Within r2SCAN ΔSCF on r2SCAN+rVV10 geometries, a surface Mg atom (bonded to 5 O, and to O of the adsorbate; 0.1 Å above the adsorbate-free surface's top heavy atom; one of 2 alike) beside reacted acetylacetone (enol) (split into C5H7O2 (on Mg) and H (on O)) on bare MgO(100) (coverage 0.71 per nm²) (remark: other products may be lower) is found to have a magnesium 2p3/2 core-electron binding energy shift (ΔCEBE) from the same level in the substrate of 0.53 eV, an initial-state component of the Mg 2p3/2 binding energy shift with respect to the substrate line of 0.34 eV and a final-state contribution to the Mg 2p3/2 core-level shift relative to the substrate peak of 0.19 eV.